Computed values

Formula & Symmetry & Method & K0 [GPa] \\
\hline
SnPbGe2CSi3 & #6 & DFT (PBEsol) & 67 \\
cadmium mercury zinc sulfide (CdHgZn4S6) & #156 & Stillinger-Weber (force field) & 83 \\
titanium orthosilicate (TiSiO4) & #30 & HSE06 hybrid DFT & 283 \\
B2 ScAg & #221 & DFT (PBEsol) & 92 \\
BeHgCd2S4 & R3m & DFT (PBEsol) & 64 \\
Y-Ir-Zn compound Y3IrZn2 & #123 & DFT (PBEsol) & 84 \\
K2TeBr4 & I4/mmm & DFT-LDA & 16 \\
Ca2GaIO6 & R3 & LC-ωPBE & 60 \\